Computed values

We ran r²SCAN+rVV10 on the (001) facet of monoclinic TiGe$_2$O$_6$ (C2, No. 5) (11.6 Å slab) (remark: doubtful: it includes the strain energy of another functional's geometry) and found that its surface energy σ is 0.91 J/m2.